DFT results

Crystal  Space group  Method  Result
CsFeRuAs2  P4/nmm  r²SCAN  mass per unit volume 5.99 g/cm3; formation energy ΔE_cp relative to the most competing phases 13 meV/atom; cohesive energy 3.91 eV/atom; N(E_F) 0.43 per eV per atom
BaCr2As2  I4/mmm  PBE  mass per unit volume 5.94 g/cm3; formation energy ΔE_cp relative to the most competing phases 9 meV/atom; cohesive energy 3.73 eV/atom; N(E_F) 0.58 per eV per atom
hexagonal Sc2RhAl3  P6_3/mmc  r²SCAN  mass per unit volume 4.43 g/cm3; formation energy ΔE_cp relative to the most competing phases -30 meV/atom; cohesive energy 4.86 eV/atom; N(E_F) 0.32 per eV per atom
monoclinic Ba2BiNpO6  C2/m  r²SCAN  mass per unit volume 7.96 g/cm3; formation energy ΔE_cp relative to the most competing phases 28 meV/atom; cohesive energy 5.57 eV/atom